Calculated properties

At the Boltzmann equation in PET-MAD, on a structure that the potential relaxed and DFT didn't level, Be9S11 (C2, monoclinic) (temperature: 300) shows a coherence (tunnelling) conductivity normalised to total κ_L at 300 K (BTE, MLIP force constants) of 1.35 %, a 4ph share of the total scattering rate of heat-carrying phonons at 300 K (phonon BTE with an ML potential) of 6.0 %, a phonon mean free path at 50% cumulative lattice thermal conductivity at 300 K (BTE, machine-learning potential) of 58.2 nm, an a-axis lattice thermal conductivity at 300 K (BTE, machine-learned potential) of 34.94 W m⁻¹ K⁻¹, a b-axis lattice thermal conductivity at 300 K (machine-learned interatomic potential, phonon BTE) of 33.66 W m⁻¹ K⁻¹ and a lattice contribution to the c-axis thermal conductivity at 300 K from Boltzmann transport theory with a machine learning potential (MLP) of 19.77 W m⁻¹ K⁻¹.

At the Boltzmann equation in PET-MAD, on a structure that the potential relaxed and DFT didn't level, AlF3 (Im-3, cubic) (temperature: 300) shows a coherence (tunnelling) conductivity normalised to total κ_L at 300 K (BTE, MLIP force constants) of 8.61 %, a 4ph share of the total scattering rate of heat-carrying phonons at 300 K (phonon BTE with an ML potential) of 7.3 %, a phonon mean free path at 50% cumulative lattice thermal conductivity at 300 K (BTE, machine-learning potential) of 8.1 nm, an a-axis lattice thermal conductivity at 300 K (BTE, machine-learned potential) of 13.83 W m⁻¹ K⁻¹, a b-axis lattice thermal conductivity at 300 K (machine-learned interatomic potential, phonon BTE) of 13.83 W m⁻¹ K⁻¹ and a lattice contribution to the c-axis thermal conductivity at 300 K from Boltzmann transport theory with a machine learning potential (MLP) of 13.83 W m⁻¹ K⁻¹. In the lab, AlF3 (phase not stated) shows a thermal conductivity of 0.31 W/(m K) (cross-plane, 0.194-0.544 um film on sapphire).